Computed values

When an O atom (bonded to 4 In at 2.08 to 2.40 Å) in a-In-Zn-O (cation ratio In:Zn = 2:1) (quenched sample no. 3, free of defects) is calculated with HSE06 on r²SCAN geometries (remark: such values missed their lab check; a learned potential made the glass), the NQCC C_Q for ¹⁷O is 2.24 MHz.
We ran HSE06 on r²SCAN geometries on an O atom (bonded to 3 In and 1 Zn; 2.78 Å from the defect) at an O vacancy (charge +2; the missing O was bonded to 2 In and 1 Zn; nearest metals Zn at 1.7 Å, In at 2.5 Å, In at 2.6 Å, In at 3.4 Å and In at 3.5 Å) in amorphous indium gallium zinc oxide with an atomic ratio of In:Ga:Zn = 10:1:1 (remark: such values missed their lab check; a learned potential made the glass) and found that its NQCC C_Q for ¹⁷O is -3.11 MHz.
When an O atom (bonded to 3 In at 2.01 to 2.14 Å) (the higher in coupling of 2 such) in a-In-Ga-O (cation ratio In:Ga = 3:1) (quenched sample no. 7, free of defects) is calculated with r²SCAN (remark: such values missed their lab check; a learned potential made the glass), the NQCC C_Q for ¹⁷O is 5.19 MHz and the EFG asymmetry parameter η is 0.15.
When an O atom (bonded to 3 In and 1 Zn at 2.02 to 2.28 Å) in amorphous In-Ga-Zn oxide (In:Ga:Zn = 4:1:1) (defect-free, quenched sample 6) is calculated with r²SCAN (remark: such values missed their lab check; a learned potential made the glass), the NQCC C_Q for ¹⁷O is 2.76 MHz and the EFG asymmetry parameter η is 0.86.